Computed values

Calculations on ethanol adsorbed on pristine TiN(100) (simulation cell cross-section 1.16 nm²) with r2SCAN+rVV10 (remark: not checked against measurements) yield an E_ads of the molecule (negative = bound) of -0.90 eV.
Calculations on tetrakis(dimethylamido)hafnium adsorbed on a full inhibitor layer of 1,3-dimethylimidazol-2-ylidene (bound by IMe → C5H7N2* + ½ H2; 3.4 per nm²) on clean (110) surface of tungsten (simulation cell cross-section 1.48 nm²) with rev-vdW-DF2//r2SCAN+rVV10 (remark: not checked against measurements) yield an E_ads of the molecule (negative = bound) of -0.59 eV.
Calculations on RuO4 adsorbed on a full inhibitor layer of benzotriazole (bound by benzotriazole + OH* → C6H4N3* + H2O; 2.1 per nm²) on amorphous SiO2 with 4.1 OH per nm² (1.45 nm² cell) with optB88-vdW//r2SCAN+rVV10 (remark: not checked against measurements; one patch of a glass that a learned potential made; the slab has a lower form) yield an E_ads of the molecule (negative = bound) of -0.73 eV.
Calculations on tetrakis(dimethylamido)hafnium adsorbed on amorphous HfO₂ with no terminating surface groups (simulation cell cross-section 1.19 nm²) with optB88-vdW//r2SCAN+rVV10 (remark: not checked against measurements; one patch of a glass that a learned potential made; the adsorbed molecule has a nearly broken bond) yield an E_ads of the molecule (negative = bound) of -3.69 eV.